Computed values

AlPO$_{4}$ (I-4, no. 82), neutral antisite Al on the P sublattice (AlP), biaxially strained by -1.5% in the (001) plane, cell of 48 atoms
functional: r²SCAN
total magnetization of the cell: 2 μB
maximum spin magnetic moment on a single atom: 0.393 μB

WMoS2Se2 (P-6m2), Sb substituting for W, 1 in 4
functional: LDA
remark: doubtful
total magnetization of the cell: 0.000 μB
maximum spin magnetic moment on a single atom: 0.000 μB

NiO (Fm-3m), Al substituting for Ni, 25% Al
functional: LDA
remark: not the ground state; doubtful
total magnetization of the cell: 0.000 μB
maximum spin magnetic moment on a single atom: 0.000 μB

ZnAl2Se4 (I-4), neutral Al vacancy (site 1 of 2), 35-atom cell
functional: PBE
total magnetization of the cell: 0.999 μB
maximum spin magnetic moment on a single atom: 0.275 μB

Ga$_{2}$AlN$_{2}$P (Cm, no. 8), Zn substitutional on Al (ZnAl) (site 2 of 2), with 16.7% zinc
functional: WC
remark: doubtful: a missing or small moment may come from starting with too little spin, or none
total magnetization of the cell: 0.000 μB
maximum spin magnetic moment on a single atom: 0.000 μB

orthorhombic tridymite (SiO$_{2}$) (C222$_{1}$, no. 20), neutral Cu interstitial (Cu$_{\mathrm{i}}$), periodic cell with 36 atoms
functional: PBEsol
total magnetization of the cell: 1 μB
maximum spin magnetic moment on a single atom: 0.288 μB

ZrTiS$_{3}$Se (P3m1, no. 156), Cl substitutional on Se (ClSe), 1 out of 4
functional: rev-vdW-DF2
remark: doubtful
total magnetization of the cell: 0.117 μB
maximum spin magnetic moment on a single atom: 0.031 μB

In$_{2}$Ga$_{4}$PAs$_{5}$ (Pmm2, no. 25), neutral vacancy on the As sublattice (VAs) (site 1 of 3), periodic cell with 24 atoms
functional: PBE
remark: doubtful
total magnetization of the cell: 0.262 μB
maximum spin magnetic moment on a single atom: 0.022 μB

rock-salt ZnO, neutral vacancy on the Zn sublattice (VZn), periodic cell with 54 atoms
functional: HSE06+D3(BJ)-ATM
remark: doubtful
total magnetization of the cell: 2 μB

scheelite-type AgReO$_{4}$, neutral vacancy on the Ag sublattice (VAg), periodic cell with 48 atoms
functional: PBE0+D3(BJ)
total magnetization of the cell: 1 μB
maximum spin magnetic moment on a single atom: 0.143 μB

2H-WSSe, Sb substitutional on Se (SbSe), 1 out of 8
functional: LDA
remark: doubtful
total magnetization of the cell: 0.001 μB
maximum spin magnetic moment on a single atom: 0.000 μB

Sc6InAlN8 (Pmmm), neutral Sc vacancy (site 1 of 3), 32-atom cell
functional: PBE
remark: doubtful: the moment doesn't fit the electron count, so bands are partly filled on this k-mesh
total magnetization of the cell: 1.562 μB
maximum spin magnetic moment on a single atom: 0.182 μB

MnNiF4 (Cmmm), neutral Mn vacancy, 24-atom cell
functional: r²SCAN+rVV10
total magnetization of the cell: 5 μB
maximum spin magnetic moment on a single atom: 4.080 μB

Hf$_{2}$ZrTiS$_{8}$, neutral vacancy on the S sublattice (VS) (next to 1 Hf and 2 Ti) in a sheet, periodic cell with 36 atoms
functional: r²SCAN
remark: doubtful: the moment doesn't fit the electron count, so bands are partly filled on this k-mesh
total magnetization of the cell: 1.5 μB
maximum spin magnetic moment on a single atom: 0.511 μB

Cd$_{2}$ZrO$_{4}$ (Fd-3m, no. 227), neutral vacancy on the Zr sublattice (VZr), periodic cell with 28 atoms
functional: PBEsol
total magnetization of the cell: 4 μB
maximum spin magnetic moment on a single atom: 0.468 μB

BN, O substitutional on N (ON) in a sheet, 1 out of 16
functional: PBEsol
total magnetization of the cell: 1 μB
maximum spin magnetic moment on a single atom: 0.073 μB

CdInAlO$_{4}$ (Imma, no. 74), N substitutional on O (NO) (next to 1 Al, 1 Cd and 2 In), 1 out of 16
functional: r²SCAN
total magnetization of the cell: 0.999 μB

MgZn$_{2}$O$_{3}$ (P6$_{3}$mc, no. 186), neutral vacancy on the Zn sublattice (VZn) (site 1 of 2), periodic cell with 36 atoms
functional: PBE+D3
total magnetization of the cell: 1.995 μB
maximum spin magnetic moment on a single atom: 0.385 μB

NaInSe$_{2}$ (R-3m, no. 166), P substitutional on Se (PSe), 1 out of 14
functional: PBEsol
total magnetization of the cell: 0.995 μB
maximum spin magnetic moment on a single atom: 0.105 μB

rhombohedral BaTiO3 (R3m), neutral Ti vacancy, under -1.6% of biaxial strain in the (0001) plane, 35-atom cell
functional: PBE
total magnetization of the cell: 4 μB
maximum spin magnetic moment on a single atom: 0.369 μB

In$_{5}$GaSe$_{6}$, neutral antisite Ga on the Se sublattice (GaSe) (site 5 of 6) in a sheet, periodic cell with 36 atoms
functional: r²SCAN+rVV10
total magnetization of the cell: 1 μB
maximum spin magnetic moment on a single atom: 0.122 μB

KSrVO$_{4}$ (Pnma, no. 62), Y substitutional on Sr (Y$_{\mathrm{Sr}}$), 1 out of 4
functional: PBE
total magnetization of the cell: 1.001 μB
maximum spin magnetic moment on a single atom: 0.497 μB

In$_{3}$Ga$_{2}$As$_{3}$Sb$_{2}$ (Cm, no. 8), neutral vacancy on the Sb sublattice (VSb) (next to 4 In), periodic cell with 30 atoms
functional: PBE
remark: doubtful: the moment doesn't fit the electron count, so bands are partly filled on this k-mesh
total magnetization of the cell: 0.667 μB
maximum spin magnetic moment on a single atom: 0.060 μB

MgZn$_{3}$O$_{4}$ (P3m1, no. 156), Cu substitutional on Mg (CuMg), 1 out of 4
functional: PW91
total magnetization of the cell: 1 μB
maximum spin magnetic moment on a single atom: 0.576 μB